First-principles data

Substitutional cobalt on the carbon site (CoC) in 4H-carborundum (4H, C(k) site, q = +1, off-center Co (vacancy-interstitial-like), no phonon-carrier scattering, n_def = 1×10²⁰ cm⁻³, orientational average) was studied in PBEsol (partly with r2SCAN force constants) + T-matrix and Boltzmann transport (remark: the same calculation in r2SCAN missed its lab check on dopants that give free carriers; the defect's scattering is probably a little low; from a small supercell, whose images affect the defect strongly; rough, as a distortion around the defect is nearly unstable), where its phonon heat conductivity at a temperature of 200 K equals 168 W m⁻¹ K⁻¹, its phonon heat conductivity at a temperature of 400 K equals 95.6 W m⁻¹ K⁻¹ and its phonon heat conductivity at a temperature of 600 K equals 72.1 W m⁻¹ K⁻¹.